First-principles data

Crystal, Case, Theory, Remark, Result
HF-induced In–O bond scission in In(OH)2(H2O)-OSi(OH)3 (a cluster representing indium silicate) in water, "1 M etchant, 3 more waters treated explicitly, bond from the metal to the incoming group forms first", ωB97M-V/SMD//B3LYP-D4, "this method missed its lab check; includes the metal's uptake of water; the metal may hold too few waters; forms with a further bridge, which can be much lower, were left out", complexation free energy at 25 °C (reactant complex minus separated reactants) -54.7 kJ/mol; activation free energy from the separated reactants to the first transition state (In–F bond formation) at 25 °C -27.9 kJ/mol
the aqueous cleavage of the Ta-O bond of TaO(OH)2-OTaO(OH)2 (a cluster model of Ta2O5) by OH⁻, "4 further explicit waters, etchant at 1 mol/L, hydrolysis", r²SCAN-D4/SMD//B3LYP-D4, "this method missed its lab check; includes the metal's uptake of water; the metal may hold too few waters; forms with a further bridge, which can be much lower, were left out", "complexation free energy at 25 °C (reactant complex minus separated reactants) -142.9 kJ/mol; ΔG‡ (Ta–O cleavage, 25 °C, vs. separated reactants) -86.5 kJ/mol; free energy of the product complex with respect to the isolated reactants at 25 °C -112.2 kJ/mol"